DFT results

Q: What does r2SCAN give for HfO<sub>2</sub> (No. 14) (baddeleyite structure, axes a < b < c, β = 100°, in shear on (110) along [001], other stresses relaxed)?
A: The stored elastic energy under 1.4% shear deformation is 0.7 meV atom⁻¹, the stored elastic energy under 3.5% shear deformation is 4.1 meV atom⁻¹, the stored elastic energy under 7% shear deformation is 16.3 meV atom⁻¹, the stored elastic energy under 10.5% shear deformation is 36.2 meV atom⁻¹, the stored elastic energy under 12.2% shear deformation is 48.5 meV atom⁻¹ and the stored elastic energy under 13.1% shear deformation is 55.0 meV atom⁻¹.

Q: What does r²SCAN+rVV10 give for monoclinic (P21/c) ZrO2 with Fe on 6.25% of the cation sites and compensating vacancies on 1.56% of the O sites (stress-free, one quasi-random Zr30Fe2O63 cell)?
A: The average Bader charge of Fe is 1.86 e, the average Bader charge of Zr is 2.68 e and the average Bader charge of O is -1.34 e.

Q: What does LAK on r²SCAN geometries give for a Ga atom (neighbours O at 1.92, 1.92, 1.94, 1.95 and 1.97 Å; nearest metal Ga at 2.84 Å; 4.21 Å from the defect) at an O vacancy (charge +1; the missing O was bonded to 1 Ga and 3 Zn; nearest metals Ga at 1.6 Å, Zn at 2.0 Å, Zn at 2.0 Å, Zn at 2.6 Å and Zn at 3.5 Å) in In-Ga-Zn oxide (amorphous, 1:3:6 metal atomic ratio) (remark: a learned potential made the glass; this form is never the stable one in HSE06)?
A: The l = 0 component of the spin population in the atom's PAW augmentation sphere is 0.002 electrons, the p-orbital spin population in the atom's PAW sphere is 0.003 electrons and the net spin of d character in the atom's projector augmented-wave sphere is 0.002 electrons.

Q: What does transition-state theory on HSE06-D3(BJ)//r²SCAN+rVV10 give for the reaction WF6 → WF5* + F* on OH-terminated amorphous Al<sub>2</sub>O<sub>3</sub> (7.2 OH nm⁻²) (1.11 nm² cell, gas at 10 Pa) (remark: r2SCAN+rVV10 missed its lab check on sticking probabilities; a higher saddle may lie on the way; includes a surface proton's move; one patch of a glass that a learned potential made; other bonds change too; the product can fall back, so it assumes a further step that takes 1 s; the saddle may be that of another motion; the slab has a lower form)?
A: The common logarithm of the net per-site reaction rate in s⁻¹ at 150 °C, competition from other reactions ignored is -0.9, the common logarithm of the net per-site reaction rate in s⁻¹ at 250 °C, competition from other reactions ignored is -0.5, the common logarithm of the net per-site reaction rate in s⁻¹ at 350 °C, competition from other reactions ignored is -0.8 and the common logarithm of the net per-site reaction rate in s⁻¹ at 450 °C, competition from other reactions ignored is -2.4.

Task: estimate the RPBE//rev-vdW-DF2 result for the decomposition of adsorbed SiHBr<sub>3</sub> to adsorbed SiBr<sub>3</sub> and adsorbed H on the silicon-terminated (10-11) face of hexagonal MoSi<sub>2</sub> (remark: DFT didn't follow the whole path; the reactant is unbound in this method, so this means little).
Answer: activation energy (E<sub>a</sub>) relative to the adsorbed reactant state 0.55 eV

Q: What does r²SCAN-D4//ωB97X-D3(BJ) give for gaseous Ru(Me-amd)2 (name: bis(N,N'-dimethylacetamidinato)ruthenium) (remark: not checked against measurements; a ground state's spin is unsure)?
A: The AIE is 5.94 eV.

Task: estimate the RPBE//r²SCAN+rVV10 result for the removal of one surface atom as H2O(g) on initially bare MgO(100), after adsorbing 8.5 HF per nm² (1.41 nm² cell) (remark: not checked against measurements; a rebuilt layer, which a real surface needn't reach; an upper bound).
Answer: ΔE<sub>rem</sub> (minimum over sites found, any ligands supplied by the surface) 0.57 eV

Q: What does PBE0-D3(BJ) give for the gas-phase reaction Co(CO)2(NO)(py) → Co(CO)(NO)(py) + CO (py: pyridine)?
A: The d(Co-C) to the leaving ligand in the reactant is 1.798 Å, the total Wiberg-Mayer bond order to the leaving ligand is 0.75, the relaxed force constant of the bond that breaks is 234 N/m, the atoms-in-molecules (AIM) charge on the leaving ligand in the reactant is -0.21 e and the electronic dissociation energy to frozen fragments is 168 kJ/mol.

Task: estimate the rev-vdW-DF2 result for RuCp2 adsorbed on Ru(0001), with a full layer of H in fcc hollows (coverage 0.99 per nm², intact) (remark: not checked against measurements).
Answer: E<sub>slab</sub>+ads − E<sub>slab</sub> − E<sub>ads</sub>,free -0.51 eV

Q: What does PBE0-D3(BJ)//ωB97X-D3(BJ) give for the ionizing electron–Al(AsH<sub>3</sub>) collision yielding AsH<sub>3</sub>⁺ + Al + 2e in the gas phase (remark: not checked against measurements)?
A: The thermodynamic threshold (T = 0 K) is 10.04 eV.

Task: estimate the HSE06-D3(BJ)//r²SCAN+rVV10 result for the reaction HfCl4 → HfCl3* + Cl* on noncrystalline SiO<sub>2</sub> with a surface Si-CH<sub>3</sub> concentration of 4.1 per nm² (1.45 nm² cell) (remark: not checked against measurements; may include the release of crowding strain; one patch of a glass that a learned potential made; the slab may have a lower form).
Answer: E(adsorbed products) − E(separated reactants) -1.53 eV

Q: What does DD-PBE0 on HSE06 geometries give for a Se-for-O substitution (Se<sub>O</sub>) in InGaZnO<sub>4</sub> (No. 10) (Ga and Zn ordered in rows, charge +3, spin 1/2, on the O site with 1 Ga and 3 In at a mean 2.15 Å, about C1 symmetry, nucleus: Zn with 4 O at 1.94 to 2.15 Å, 2.92 Å from the atom with the most spin) (remark: this charge is never the stable one; the isotropic part lacks core polarization)?
A: The ⁶⁷Zn isotropic hyperfine interaction A<sub>iso</sub> is -5.59 MHz and the b(⁶⁷Zn) (hyperfine convention A∥ = a + 2b) is 0.34 MHz.

Task: estimate the HSE06-D3(BJ)//r²SCAN+rVV10 result for the reaction SiH2(g) + H* → SiH3* (insertion in a surface bond) at a surface Si atom on H/Si(001)-(2×1) with one subsurface P atom under the active site (2.36 nm² cell) (remark: not checked against measurements; a structure isn't fully relaxed; its electronic state is in doubt).
Answer: reaction energy with the separated reactants as the zero of energy, to the product -3.02 eV

Task: estimate the DD-r²SCAN result for B in an interstitial position (B<sub>i</sub>) in zinc-blende Si<sub>0.5</sub>Ge<sub>0.5</sub> (an ordered alloy, net spin 1 μB at charge 0 and 0 μB at charge -1, in a metastable form at charge -1) (remark: one charge is never the lowest (negative U)).
Answer: (0/1−) CTL above the VBM 0.94 eV and (0/1−) CTL below the CBM 0.16 eV

Q: What does PBE0-D3(BJ) on r²SCAN+rVV10 geometries give for the reaction B-C + H2 → B-H + H-C of one molecule with one B-C bond in amorphous SiBCN with 8 at.% H (Si<sub>28</sub>B<sub>24</sub>N<sub>54</sub>C<sub>8</sub>H<sub>10</sub> model) (at one 1.42 Å bond picked for a low product, with the attacked B bonded to 1 N and 1 C, and the leaving C to 1 B and 2 Si at angles of 117° and 125° to the bond) (remark: barely checked against measurements; the glass is a bond-switching model; other bonds change too; this glass's gap and easiest reactions may be those of defects; probably about 0.2 eV too low, to judge by coupled cluster on molecules; the attacked bond doesn't fully break)?
A: The energy of the activated complex relative to the free gas and the bare glass is 1.20 eV and the E<sub>TS</sub> − E(lowest state of the molecule beside the bond) is 1.41 eV.

Task: estimate the optB88-vdW//rev-vdW-DF2 result for CC(O)CHCO adsorbed on Mo(111) (remark: the same calculation in rev-vdW-DF2 missed its lab check).
Answer: formation energy (gas-phase references: CH<sub>4</sub>, H<sub>2</sub>O, H<sub>2</sub>) 3.07 eV